Computed values

| Crystal | Space group | Case | Method | Remark | Result |
|---|---|---|---|---|---|
| GaIr4Zr | #216 | - | DFT (r2SCAN) | - | density of electronic states g(E) within roughly 0.2 eV on either side of the Fermi level 0.905 states/eV per atom |
| Mg4S2SeTe | #156 | - | PET-OMat-S (machine-learned potential) | - | softest optical mode frequency at q = 0 (negative if unstable) 36.80 cm^-1 |
| NbO10Ta2V | #6 | +0.75% uniaxial strain along [001] | DFT (PBE) | - | a-axis lattice constant 3.950 Å; lattice parameter b 3.791 Å; unit-cell parameter c 12.89 Å; density 5.730 g/cm3; average nearest-neighbor distance 1.846 Å; shortest center-to-vertex distance in the Ta coordination polyhedron 1.862 Å |
| HfNbO8Ti2 | #47 | -3.6% biaxial strain in the (001) plane, other dimensions held | DFT (r2SCAN) | - | average nearest-neighbor distance 1.943 Å; shortest center-to-vertex distance in the O coordination polyhedron 1.872 Å; maximum first-shell O–neighbour separation r_max 2.019 Å |
| kesterite-type Cu2S4SnZn | - | +2.25% shear strain between [100] and [001] | DFT (LDA) | - | calculated Eg^dir 0.178 eV |
| CoNi3Si8 | P4/mmm | -1% biaxial strain in the (001) plane | DFT (PBE) | - | density of electronic states g(E) within roughly 0.4 eV on either side of the Fermi level 0.223 states/eV per atom; strain energy per atom 1.479 meV per atom; avg. in-plane stress (+ = tension) -1.675 GPa |
| AgCd | Pm-3m | - | DFT (r2SCAN) | - | density of electronic states g(E) within roughly 0.2 eV on either side of the Fermi level 0.244 states/eV per atom; average vF 15.11 10⁵ m/s |
| BaFeLaO6Ti | #216 | - | DFT (r2SCAN) | - | maximum atom-resolved spin moment 4.092 μ_B |
| SeTaTe3W | #156 | - | PBE+D3(BJ) | - | cell volume per atom 23.8 Å³ per atom |
| PbSnCO | R3m | - | rev-vdW-DF2 | - | ΔEf 0.04 eV per atom |
| Ga3Al2P2Sb3 | R3m | - | rSCAN | doubtful: it includes the strain energy of another functional's geometry | ΔEf -0.35 eV per atom |
| Al4As3P | #38 | - | DFT (r2SCAN) | - | cell volume per atom 22.2 Å³ per atom |